DFT results

Compound & Symmetry & Method & Remark & Density of states within about 0.4 eV of the Fermi level [states/eV per atom] \\
\hline
HgTe$_5$ & #53 & LDA & doubtful & 0.486 \\